Compound; Symmetry; Theory; Density of states within about 0.2 eV of the Fermi energy [states/eV per atom]
NbTiSi4; #38; PBE; 0.409